DFT results

According to DFT (r2SCAN), Al2AgO3Br [Cm] (in the unit cell of AgAl2O3I) has a softest optical mode frequency at q = 0 (negative if unstable) of 31.42 cm^-1.
According to DFT-PBEsol, SrBa2TeS2 [Cm] has a direction-averaged optical dielectric constant of 5.539 and an orientationally averaged refractive index in the long-wavelength limit of 2.353.
At the DFT (r2SCAN) level, MgZr3 [Pmmm] shows a D(E) averaged from about 0.2 eV below to about 0.2 eV above E_F of 0.987 states/eV per atom, an unscreened plasma energy averaged over polarisation directions of 3.139 eV and a (ρλ)_avg over directions of 16.12 10⁻¹⁶ Ω m².
At the mBEEF level, Al5CuW2 [P4/mmm] (remark: doubtful: it includes the strain energy of another functional's geometry) shows a formation energy from the elements of -0.2 eV/atom.
At the r2SCANh level, Mg2SiO4 [P-3m1] (+3.6% uniaxial strain parallel to [11-20]) shows a theoretical direct gap E_g,dir of 6.386 eV. Experimentally, unstrained Mg2SiO4 (forsterite, Pnma) has a band gap of 8.7 eV (300 K, normal-incidence specular reflectance).
According to SevenNet-l3i5 (machine-learned potential), AuAg3Pd4 [R-3m] has a polycrystalline shear modulus in the Voigt-Reuss-Hill approximation of 42.11 GPa, a Young's modulus (Voigt–Reuss–Hill average) of 114.7 GPa, a C11 of 202.9 GPa, a C12 of 106.5 GPa, a C13 of 94.61 GPa and a C33 of 248.3 GPa.
At the DFT (r2SCAN) level, GaAlNP [P1] shows a softest optical mode frequency at q = 0 (negative if unstable) of 113.3 cm^-1.
At the optB88-vdW level, Sc3ZrTi2Co6 [Cmmm] (remark: doubtful: it includes the strain energy of another functional's geometry) shows a formation energy from the elements of -0.4 eV/atom.
According to PBEsol+SOC, NiLaO4 [P-1] (+1% uniaxial strain parallel to [001]) has a D(E) averaged from about 0.2 eV below to about 0.2 eV above E_F of 0.528 states/eV per atom, a maximum atom-resolved spin moment of 0.505 Bohr magnetons and a max. abs. orbital moment on a single atom of 0.075 Bohr magnetons.
According to HSE06+D3(BJ), AsSeCl [C2/m] has a softest optical mode frequency at q = 0 (negative if unstable) of 48.88 cm^-1.
According to PET-MAD-S 1.6 (machine-learned potential), GeTe [R-3m] (remark: doubtful: it includes the strain energy of another functional's geometry) has a relative total energy (R3m phase taken as zero) of -10.43 meV per atom.
At the DFT (r2SCAN) level, MgLaNi2P2 [P-3m1] shows a softest optical mode frequency at q = 0 (negative if unstable) of 109.3 cm^-1.